DFT results

a substitutional H on an O site in amorphous tin zinc oxide (Sn/Zn = 1/2) was studied in DD-PBE0 (remark: a learned potential made the glass; not checked against measurements), where its σ(Em,min) over sites, metal-bound H → OH, q = +1 equals 0.22 eV and its standard deviation of the minimum single-jump activation energy across sites (H hopping among metals, charge +1) equals 0.61 eV. Within DFT (r2SCAN), substitutional hydrogen on an oxygen site, H_O, in amorphous aluminum tin zinc oxide (Al:Sn:Zn = 1:2:4) (remark: a learned potential made the glass; not checked against measurements) is found to have a σ(Em,min) over sites, metal-bound H → OH, q = +1 of 0.34 eV and a standard deviation of the minimum single-jump activation energy across sites (H hopping among metals, charge +1) of 0.69 eV. an O vacancy in amorphous Sn-Zn oxide (Sn:Zn = 2:1) was studied in HSE06 (relaxed in HSE06) (remark: a learned potential made the glass; not checked against measurements), where its σ(Em,min) over sites, single vacancy hop, q = +2 equals 0.42 eV. Within DFT (r2SCAN), interstitial H in amorphous In-W-Zn oxide (In:W:Zn = 3:1:2) (remark: a learned potential made the glass; not checked against measurements; in r2SCAN it would probably ionise first at some sites) is found to have a standard deviation of the minimum single-jump activation energy across sites (H hopping among metals, charge -1) of 0.33 eV. interstitial Cl in amorphous In-Ga-Zn-O with an In:Ga:Zn atomic ratio of 5:1:6 was studied in DFT (r2SCAN) (remark: a learned potential made the glass; not checked against measurements; a lower hop is often missed; one hop doesn't show how mobile it is), where its spread (standard deviation) across sites of the lowest one-hop diffusion barrier of Cl, charge -1 equals 0.56 eV. interstitial F in amorphous In-Ga-Zn oxide (In:Ga:Zn = 4:1:1) was studied in DD-PBE0 (remark: a learned potential made the glass; not checked against measurements; a lower hop is often missed; one hop doesn't show how mobile it is), where its spread (standard deviation) across sites of the lowest one-hop diffusion barrier of F, charge -1 equals 0.45 eV. a substitutional H on an O site in amorphous indium niobium oxide (In/Nb = 5/1) was studied in HSE06 (relaxed in HSE06) (remark: a learned potential made the glass; not checked against measurements), where its σ(Em,min) over sites, metal-bound H → OH, q = +1 equals 0.85 eV and its standard deviation of the minimum single-jump activation energy across sites (H hopping among metals, charge +1) equals 0.65 eV. oxygen vacancy in amorphous indium–tantalum oxide (In:Ta atomic ratio 5:1) was studied in DFT (r2SCAN) (remark: a learned potential made the glass; not checked against measurements), where its σ(Em,min) over sites, single vacancy hop, q = +2 equals 0.29 eV.